Simulation summary

At the DFT (PBE) level, the (11-20) face of Al<sub>2</sub>PAs (space group P3m1, no. 156) (7.9 Å slab) (remark: doubtful: it includes the strain energy of another functional's geometry) shows a γ<sub>surf</sub> of 0.7 J/m2.
According to DFT (PBEsol), the (1 0 0) face of PtNiAl<sub>2</sub> (space group Pmn2<sub>1</sub>, no. 31) (6.2 Å slab) (remark: doubtful: it includes the strain energy of another functional's geometry) has a γ<sub>surf</sub> of 1.9 J/m2.